Simulation summary

Calculations on a Cl atom (bonded to Al of the surface; accepting an H bond from O) of reacted HCl (split into Cl (on Al) and H (on O)) on bare α-Al2O3 (1-102) substrate (θ = 0.82 nm⁻²) with HSE06 ΔSCF on r2SCAN+rVV10 geometries (remark: not checked against measurements; other products may be lower) yield a core-level Cl 2p3/2 binding-energy shift (relative to Cl bonded to H in gaseous HCl) of -3.83 eV.

With r2SCAN ΔSCF on r2SCAN+rVV10 geometries, we obtain for a Cl atom (bonded to Si of the surface) of reacted BCl3 (split into BCl2F (with F from the slab, with no bond to the surface) and Cl (on Si)) on Si(111), with one F on each top Si atom (coverage 0.87 per nm²) (remark: not checked against measurements; an idealized termination; other products may be lower) a core-level Cl 2p3/2 binding-energy shift (relative to Cl bonded to B in gaseous BCl3) of -1.55 eV, an initial-state part of the Cl 2p3/2 shift (relative to Cl bonded to B in gaseous BCl3) of 0.69 eV and a final-state (screening) part of the Cl 2p3/2 shift (relative to Cl bonded to B in gaseous BCl3) of -2.24 eV.

With PBEsol ΔSCF on r2SCAN+rVV10 geometries, we obtain for a Cl atom (bonded to Hf of the surface) of reacted SiMe2Cl2 (split into C2H6ClSi (on O) and Cl (on Hf)) on amorphous HfO2 with 6.7 OH groups/nm² (θ = 0.84 nm⁻²) (remark: not checked against measurements; one small patch, and a learned potential made the glass; other products may be lower) a core-level Cl 2p3/2 binding-energy shift (relative to Cl bonded to Si in gaseous SiMe2Cl2) of -2.96 eV.